Calculated properties

Crystal	Symmetry	Case	Method	Remark	Result	measured
La2SiO5	C2/c	-1.5% biaxial strain in the (001) plane	PBEsol	-	lowest Γ-point phonon frequency excluding acoustic modes (imaginary reported as negative) 43.01 cm-1; average electronic part of the relative permittivity 3.635; mean long-wavelength refractive index 1.907	unstrained La2SiO5 (P21/c): refractive index 1.875 (at 589 nm, greatest principal value)
AgAlO2	P63/mmc	+6.75% shear strain between [0001] and [11-20]	SOGGA11	doubtful	hole effective mass (harmonic mean over directions) 4.348 mₑ	-
TaIr2Co	#38	lattice fixed to that of MoIr2Co	r2SCAN	-	mean NN distance 2.634 Å; avg. NN distance at the Ta site (12 neighbors) 2.695 Å	-
BaCaAl4O8	Pm	-1.5% biaxial strain in the (100) plane	PBEsol	-	calculated electronic band gap 4.4 eV	-